aqueous [Sc(C6H4O2)(OH)(H2O)3] complex, distorted octahedral, singlet, ligand bound by 2 phenolic O; ligand, in any protonation state: catecholate
functional: B3LYP-D4/C-PCM with no outer waters
Sc–O(phenolic) bond length: 2.052 angstrom
Sc–OH bond length: 1.979 angstrom
distance from Sc to the nearest coordinated water oxygen: 2.246 angstrom
longest Sc–water bond distance: 2.290 angstrom